{"compound": "triclinic Sc5C2Cl9", "space_group": "P-1", "method": "r2SCAN meta-GGA", "density [g/cm³]": 2.56, "energy above competing phases [meV/atom]": 98, "cohesive energy [eV/atom]": 4.92}
{"compound": "LaYCu3", "space_group": "Cmcm", "method": "r2SCAN meta-GGA", "density [g/cm³]": 6.65, "energy above competing phases [meV/atom]": 26, "cohesive energy [eV/atom]": 4.13, "states at Fermi level [per eV per atom]": 0.70}
{"compound": "tetragonal NiRuGa2", "space_group": "P4/mmm", "method": "r2SCAN meta-GGA", "density [g/cm³]": 9.73, "energy above competing phases [meV/atom]": 11, "cohesive energy [eV/atom]": 4.54, "states at Fermi level [per eV per atom]": 0.34}
{"compound": "orthorhombic TlCa2Cl5", "space_group": "Cmcm", "method": "r2SCAN+rVV10", "density [g/cm³]": 3.36, "energy above competing phases [meV/atom]": 34, "cohesive energy [eV/atom]": 4.06}